NH2 adsorbed on the (111) surface of rhodium precovered with 1.3 hfac per nm², 1.57 nm² cell, hfac: hexafluoroacetylacetonate by rev-vdW-DF2 → shortest N–Rh bond length between adsorbate and surface 2.05 Å, max. N-H bond length (adsorbate) 1.03 Å